| Formula | Symmetry | Case | Method | Remark | σ<sub>p</sub> (direct multiphonon, 300 K, q = 0) [cm²] |
|---|---|---|---|---|---|
| InGaZnO4 | P2/m | Al on Ga's site next to a vacancy of O, with its cations ordered, on the O site with 1 Ga + 3 In neighbours at a mean 2.15 Å, net spin 1 μB at charge +1 and 0 μB at charge 0, in a metastable form at charge 0 | r2SCAN + one-dimensional multiphonon theory with HSE06 coupling | one charge is never the lowest (negative U); the pair isn't bound at some charges; one charge would lose its carrier to a band; other routes probably dominate; such values missed their lab check badly, and real capture can be far faster | 3.6e-22 |